Simulation summary

When Cmcm ZrGe2(010) on Fm-3m CaSe(100) is calculated with r²SCAN+rVV10 with HSE06 band edges (remark: this method failed a lab check: a barrier's change between two metals on one substrate), the electron barrier is 0.442 eV and the hole barrier is 2.40 eV.

We ran r²SCAN+rVV10 with HSE06 band edges on the Fm-3m Al(110)/Pm-3m CsAu(110) contact (remark: this method failed a lab check: a barrier's change between two metals on one substrate) and found that its electron barrier is -0.159 eV and its hole barrier is 1.23 eV.